## Ni interstitial in a-LaAlO3, charge state q = +2, electron chemical potential at midgap, average over the cells' most stable sites
DFT (r2SCAN) results
remark: not checked against measurements; a learned potential made the glass
heat of solution relative to bulk Ni: 1.01 eV
incorporation energy relative to an isolated Ni atom: -3.58 eV

## ruthenia (RuO2) in P4_2/mnm, bound Ar–vacancy pair, with the vacancy on the O site,, 3 Ru and 9 O around Ar, counting the energy to form the vacancy, Ar dissolved from its own gas, removed O placed in a pure O reservoir
r2SCAN+rVV10 on rescaled r2SCAN geometries results
remark: not checked against measurements; run without spin, though r2SCAN would give the crystal moments
dissolution energy neglecting zero-point vibrations: 7.01 eV
impurity solution energy after r2SCAN zero-point correction: 7.06 eV

## an extra Ni atom in amorphous SiOₓ with x = 1.5, charge 0, mean over cells' lowest sites
DD-PBE0 on r2SCAN geometries results
remark: not checked against measurements; the glass is a bond-switching model
incorporation energy relative to an isolated Ni atom: -0.90 eV

## niobium disilicide (NbSi2) in P6_222, potassium incorporated on the niobium sublattice (KNb)
PBEsol on r2SCAN geometries results
remark: not checked against measurements
K impurity formation energy, referenced to bulk K and bulk Nb: 6.93 eV

## Nb4N3 in I4/mmm, tantalum in an interstitial position (Ta(i))
PBEsol on r2SCAN geometries results
remark: not checked against measurements; it pushes an atom of Nb off its site
heat of solution of Ta from bulk tantalum: 7.60 eV

## Ni interstitial in a-Y2Si2O7, charge state q = +1, electron chemical potential at midgap, average over the cells' most stable sites
r2SCAN+rVV10 on r2SCAN geometries results
remark: not checked against measurements; a learned potential made the glass
heat of solution relative to bulk Ni: 1.31 eV
incorporation energy relative to an isolated Ni atom: -3.54 eV

## amorphous CaMgSi2O6, one H2 molecule, at one cell's lowest site, centred 2.13 Å from the nearest atom of the undisturbed glass, closest contact H to O 2.17 Å
rev-vdW-DF2 on r2SCAN+rVV10 geometries results
remark: not checked against measurements; a learned potential made the glass; bonds of the glass change
solution energy E_sol (gas-phase reference, negative = bound): 0.07 eV

## molybdenum monocarbide (MoC) in P-6m2, nickel incorporated on the carbon sublattice (NiC), chemical potentials bounded by the elemental phases or spontaneous vacancy formation, competing compounds not considered
PBEsol on r2SCAN geometries results
remark: not checked against measurements
solution energy of Ni under Mo-rich conditions, relative to bulk Ni: 4.28 eV
solution energy of Ni under C-rich conditions, relative to bulk Ni: 4.73 eV